Computed values

Li3TaO4 [I-42m], on the lattice of Li3VO4
functional: GAM
remark: without LO-TO splitting
highest zone-center phonon: 826 cm-1

HgF [I4/mmm]
functional: HSE06+D3
remark: without LO-TO splitting
highest zone-center phonon: 360 cm-1

RuCu2Ag [P3m1]
functional: r²SCAN
remark: without LO-TO splitting
highest zone-center phonon: 241 cm-1

FrAsN2 [Fd-3m]
functional: r²SCAN
remark: doubtful; without LO-TO splitting
highest zone-center phonon: 1046 cm-1